| Crystal | Case | Method | Σq_IAO(outer H2O) [e] |
|---|---|---|---|
| aqueous species MoO2(HPO4)(OH)(H2O)2⁻ | octahedral, singlet, ligand bound by 1 phosphoryl O, protonated at phosphoryl O; ligand, in any protonation state: phosphate | ωB97M-V/SMD//B3LYP-D4 with 12 explicit outer waters | -0.08 |